Calculated properties

Calculations on the (11$\bar{2}$0) surface of Mo$_3$Ru$_5$ (P$\bar{6}$m2, #187) (4.1 Å thick film) with r²SCAN yield a density of states within about 0.2 eV of the Fermi level of 1.083 states/eV per atom.

With LDA, we obtain for P$_{\mathrm{In}}^{×}$ (site 4 of 4) in In$_8$P$_5$As$_2$Sb (Amm2, #38) (32-atom cell, chemical potentials of the pure elements) (remark: doubtful: it includes the strain energy of another functional's geometry) a defect formation energy of 2.05 eV.

Calculations on a film, in (001) orientation, of WMoIrAg (thickness: approx. 10 Å, indexing: ordered cell, substitution: Ta for outermost Mo) with HISS+SOC yield a work function of 3.58 eV.

Calculations on IrFe$_4$Ru$_4$ (I4/mmm, #139) with r²SCAN yield a density of states within about 0.4 eV of the Fermi level of 0.995 states/eV per atom, a spin polarisation near the Fermi level of -0.49 % and a largest spin moment on one atom of 3.015 μB.

Calculations on the (10$\bar{1}$0) surface of La$_3$CoGa$_3$Ge$_2$ (P$\bar{6}$2m, #189) (12.4 Å thick film) with r²SCAN yield a mean distance to the nearest neighbour of 2.630 Å, a distance between the film's outermost nuclei of 11.01 Å and a shortest distance between two atoms of 2.474 Å.

With HSE, we obtain for the (1 0 1) surface of Ti$_6$CSb$_2$ (Fm$\bar{3}$m, #225) (9.6 Å thick film) (remark: doubtful: it includes the strain energy of another functional's geometry) a surface energy of 1.47 J/m².

With GGA-PBEsol, we obtain for ordered Hg$_{0.6}$Zn$_{0.4}$Te (Imm2, #44) a shear modulus (Hill average) of 17.38 GPa, a Young's modulus (Hill average) of 46.19 GPa, a Poisson's ratio (Hill average) of 0.328, a longitudinal speed of sound in a polycrystal of 3.076 km/s, a transverse speed of sound in a polycrystal of 1.555 km/s and an elastic Debye temperature of 164.1 K.

With TASK, we obtain for Rh$_{\mathrm{Zr}}^{×}$ in MgZrRhZn (F$\bar{4}$3m, #216) (supercell size: 32 atoms) a density of states within about 0.4 eV of the Fermi level of 0.491 states/eV per atom.

With r²SCAN, we obtain for Zr substituting for V in ScV2B6 (P6/mmm) (1 in 12) a density of states within about 0.4 eV of the Fermi level of 0.297 states/eV per atom.

With GGA-PBEsol, we obtain for Sc$_2$Ni$_3$Si (P6$_3$/mmc, #194) a density of states within about 0.4 eV of the Fermi level of 0.614 states/eV per atom.

Calculations on the (101) surface of AgAlSe2 (P42/m) (17.2 Å film) with HSEsol yield an ionization potential of 6.57 eV.

Calculations on Va$_{\mathrm{In}}^{×}$ (12-fold site) in Y$_3$AgIn$_5$ (P31m, #157) (supercell size: 27 atoms) with r2SCAN+SOC yield a density of states within about 0.4 eV of the Fermi level of 0.408 states/eV per atom.